DFT results

AlB2-type YSi$_2$
functional: DFT-r2SCAN
average energy of a set of vacancies: 0.05 eV

ZrNi$_2$Si$_3$ (I4/mmm)
functional: DFT-r2SCAN
average energy of a set of vacancies: 1.96 eV

Mn$_3$Ni (P6$_3$/mmc)
functional: DFT-r2SCAN
average energy of a set of vacancies: 1.64 eV

MnFe$_2$Ga$_3$ (P4/mmm)
functional: DFT-r2SCAN
average energy of a set of vacancies: 0.86 eV

CaGe$_3$ (I4/mmm)
functional: DFT-r2SCAN
average energy of a set of vacancies: 0.51 eV

D03 Fe$_3$Si
functional: DFT-r2SCAN
average energy of a set of vacancies: 0.74 eV

ScMg$_2$Cu (I4/mmm)
functional: DFT-r2SCAN
average energy of a set of vacancies: 1.25 eV

Y$_3$Ni$_4$Ga$_4$ (Immm)
functional: DFT-r2SCAN
average energy of a set of vacancies: 1.46 eV

CaRh2Si (Pnma)
functional: DFT-r2SCAN
average energy of a set of vacancies: 1.23 eV

Th$_4$Ge$_3$Sb (Cmmm)
functional: DFT-r2SCAN
average energy of a set of vacancies: 2.94 eV

Mg$_2$CuZn (Fm$\bar{3}$m)
functional: DFT-r2SCAN
average energy of a set of vacancies: 0.06 eV

Nb$_5$Mo$_5$Si$_6$ (Cm)
functional: DFT-r2SCAN
average energy of a set of vacancies: 1.93 eV

Hf5MnSb2 (I4/mcm)
functional: DFT-r2SCAN
average energy of a set of vacancies: 1.18 eV

Sr$_3$CuGa$_2$ (C2/c)
functional: DFT-r2SCAN
average energy of a set of vacancies: 1.06 eV

L12 CrPt$_3$ (Pm$\bar{3}$m)
functional: DFT-r2SCAN
average energy of a set of vacancies: 1.21 eV

Y$_6$FeBi$_2$ (P$\bar{6}$2m)
functional: DFT-r2SCAN
average energy of a set of vacancies: 1.37 eV

FeAl$_5$ (I4/mcm)
functional: DFT-r2SCAN
average energy of a set of vacancies: 1.24 eV

Sc$_3$NiSi$_3$ (Pnma)
functional: DFT-r2SCAN
average energy of a set of vacancies: 1.84 eV

Ni4Cu3 (R-3m)
functional: DFT-r2SCAN
average energy of a set of vacancies: 1.36 eV

Hf$_5$MoSi$_4$ (P4/m)
functional: DFT-r2SCAN
average energy of a set of vacancies: 2.62 eV

Fe$_2$Co$_3$Ge (P$\bar{3}$m1)
functional: DFT-r2SCAN
average energy of a set of vacancies: 0.77 eV

TbFeAl (Amm2)
functional: DFT-r2SCAN
average energy of a set of vacancies: 1.86 eV

NiAs-type MnSb (P63/mmc)
functional: DFT-r2SCAN
average energy of a set of vacancies: 1.37 eV

ScZr$_3$ (P6$_3$/mmc)
functional: DFT (LDA)
average energy of a set of vacancies: 2.48 eV